With transition-state theory on r2SCAN+rVV10 (no better than guessing on published processes), we obtain for the initial uptake of HfCl4 after the inhibitor acetylacetone (enol) (100 Pa; a layer with a one-molecule gap in each cell wherever it stays) on bare Cu(111) as against amorphous Ta$_2$O$_5$ with 4.7 × 10¹⁴ OH/cm² (precursor partial pressure 10 Pa) (remark: this method missed its lab check on sticking probabilities; first steps on ideal surfaces, not a film's selectivity; one patch of a glass that a learned potential made; the slab has a lower form; this approach missed its lab check on selectivity; uptake on Cu(111) may be too high) a log10 of the uptake rate on Cu(111) over that on Ta2O5 (150 °C) of 0.0.